Cr diffusion along the (10-12)[1-210] symmetric tilt grain boundary in hcp Ru was studied in DFT-r2SCAN (remark: this method missed its lab check), where its segregation energy relative to the most stable site in bulk Ru (negative = favourable) equals -0.41 eV.

Within DFT-PBEsol, Si diffusion along the coincidence interface of Ru(0001) with Si-terminated 3C-SiC(111) (lattices matched 4:3 by surface cells, in-plane rotation 30°, SiC lattice strained to fit by 1.4% and 1.4%) (remark: the same calculation in r2SCAN missed its lab check; an idealized interface) is found to have a segregation energy relative to the most stable site in bulk Ru (negative = favourable) of -0.40 eV.

O diffusion along the coincidence interface of Ru(0001) with β-Si3N4(0001) (lattices matched 25:3 by surface cells, in-plane rotation 30°, Si$_{3}$N$_{4}$ lattice strained to fit by 2.6% and 2.6%) was studied in RPBE (remark: the same calculation in r2SCAN missed its lab check; an idealized interface), where its segregation energy relative to the most stable site in bulk Ru (negative = favourable) equals -3.15 eV.

Within DFT-r2SCAN, W diffusion along the coincidence interface of Ru(0001) with bcc Ta(110) (commensurate 6:5 supercell, rotated 19.5°, with Ta strained 0.2%/-1.8%) (remark: this method missed its lab check; an idealized interface; metastable, as the host can rebuild around the defect) is found to have a segregation energy relative to the most stable site in bulk Ru (negative = favourable) of -0.10 eV.